Crystal; Symmetry; System; Method; Remark; Result
Sn2NiCu2Au; C2/m, no. 12; -; vdW-DF2; -; near-Fermi-level density of states (DOS, window half-width ≈ 0.4 eV) 0.355 states/eV per atom
(100)-oriented Ba2SbSnP surface; P21/m, no. 11; 7.4-Å-thick slab; r²SCAN; -; ionization potential 2.9 eV
Ge2SnCl8; C2/m, no. 12; -; r2SCAN+rVV10; -; mean nearest-neighbour distance of Cl 2.423 Å
CdSn4Se5; -; (001) film, about 15 Å thick ({100} on the underlying cubic axes), with S for the outermost Se; HSE06; -; calculated band-gap energy 0.0 eV
TiCu4; Pnma; (001) surface, 19.2 Å film; r2SCAN+rVV10; -; workfunction 4.9 eV
SnRhU; P-62m, no. 189; neutral tin on the uranium site, supercell of 27 atoms; PBEsol; -; "mean outward displacement of first-shell atoms from the defect site 0.034 Å; greatest distance moved by any host atom 0.096 Å"
(001)-oriented Co2Mn3 surface; C2/c, no. 15; 11.7-Å-thick slab; optPBE-vdW; doubtful; "near-Fermi-level density of states (DOS, window half-width ≈ 0.2 eV) 1.336 states/eV per atom; spin polarization near the Fermi level -3.21 %; largest local magnetic moment (spin contribution) 3.159 μ_B"
Hf5Si3; P63/mcm, no. 193; substitutional bismuth on the silicon site, 1 of 12 replaced; r²SCAN; -; near-Fermi-level density of states (DOS, window half-width ≈ 0.4 eV) 0.481 states/eV per atom
(100)-oriented Cu2UGe2 surface; I4/mmm, no. 139; 7.9-Å-thick slab; PBEsol; -; "average nearest-neighbor distance 2.505 Å; slab thickness d between the centres of the outermost atoms 6.279 Å; minimum atomic pair distance r_min 2.370 Å"
Ti4O5; I4/m, no. 87; substitutional tungsten on the titanium site, 1 of 16 replaced; PBEsol; -; energy of substitution 4.6 eV
RuWB4; P-6m2, no. 187; substitutional vanadium on the tungsten site, 1 of 4 replaced; PBEsol; -; near-Fermi-level density of states (DOS, window half-width ≈ 0.4 eV) 0.332 states/eV per atom
(10-10)-oriented InAuSc surface; P-62m, no. 189; 4.4-Å-thick slab; r²SCAN; -; calculated band-gap energy 0.0 eV
Al3MoSc2; R-3m, no. 166; neutral molybdenum on the scandium site, supercell of 24 atoms; r²SCAN; -; "mean outward displacement of first-shell atoms from the defect site -0.045 Å; greatest distance moved by any host atom 0.128 Å"
(100)-oriented In2PAs surface; Pmn21, no. 31; 6.3-Å-thick slab; r2SCAN+SOC; doubtful: it includes the strain energy of another functional's geometry; surface energy 0.7 J m⁻²
InSc2YN4; C2/m, no. 12; substitutional cadmium on the yttrium site, 1 of 4 replaced; PBEsol; -; "calculated largest energy gap near the Fermi level 1.118 eV; calculated gap between the highest occupied and lowest unoccupied levels 0.000 eV"
delafossite AgInO2; R-3m; -; LDA; doubtful: the gap is so narrow that the bands may be inverted; harmonic average of the effective mass of holes over crystal directions 0.804 mₑ